First-principles data

crystal & symmetry & case & method & remark & result \\
\hline
half-Heusler IrTiAs & F$\bar{4}$3m & +1% equibiaxial strain in (001) & DFT (PBEsol) & - & computed direct band gap 0.744 eV \\
FeLaBaO$_4$ & I4mm & - & MGGAC & - & density of electronic states g(E) within roughly 0.2 eV on either side of the Fermi level 0.096 states/eV per atom; spin polarization ratio near the Fermi energy -45.14 %; highest spin magnetic moment among all atomic sites 4.059 μ_B \\
ordered PbS$_{0.5}$Se$_{0.5}$ & P$\bar{4}$m2 & - & HSE12 & doubtful & hole eff. mass (directional harmonic avg.) 0.545 m₀ \\
La2Zn3Al & Cm & - & DFT (PBEsol) & - & lowest optical-branch frequency at the BZ center (negative for an imaginary mode) 70.44 cm⁻¹; EPC constant λ 0.495; electron MFP at 300 K 3.767 nm \\
Pb$_2$CdMgP$_4$ & I$\bar{4}$ & - & HSEsol+SOC & - & computed band-gap energy 0.52 eV \\
barium diazenide & C2/c & - & DFT (PBEsol) & - & density of electronic states g(E) within roughly 0.2 eV on either side of the Fermi level 0.458 states/eV per atom; unscreened plasma energy averaged over polarisation directions 4.827 eV; ρ$_{0λ}$ averaged over transport directions 12.57 10⁻¹⁶ Ω m² \\
Hf2Ta3VC6 & P3m1 & - & AM05 & - & density of electronic states g(E) within roughly 0.4 eV on either side of the Fermi level 0.312 states/eV per atom \\
Y3Ag2Ga & P4/mmm & - & PET-OMat-S (machine-learned potential) & - & ΔH$_f$ -0.44 eV per atom \\